Calculated properties

hafnium carbide [P63mc, no. 186], N_C defect (5-fold site), 1 in 16 | WC (remark: doubtful: it includes the strain energy of another functional's geometry) | substitution energy E_sub: -2.61 eV